Simulation summary

gaseous RuOBr4, name: tetrabromooxoruthenium; binary-encounter-Bethe (BEB) theory on G0W0 levels//ωB97X-D3(BJ) (remark: not checked against measurements); electron-impact TICS at 70 eV 23.5 Å²; electron-impact TICS at 100 eV 22.3 Å²; electron-impact TICS at 200 eV 17.2 Å²; electron-impact TICS at 500 eV 9.88 Å²; electron-impact TICS at 1000 eV 5.94 Å²